DFT results

DFT (PBEsol) predicts that Ni in an interstitial position in B3 AlP (neutral charge state) has an on-site IFC of Ni (isotropic) of 1.7 eV/Å².
DFT (PBEsol) predicts that Ni in an interstitial position in bixbyite In₂O₃ (Ia3̄, No. 206) (net charge +4 e) has an on-site spring constant k_min of nickel in the most compliant direction of 28.4 eV/Å², an intermediate principal on-site spring constant k_mid of nickel of 31.4 eV/Å² and an on-site force constant of Ni along the stiffest direction of 31.4 eV/Å².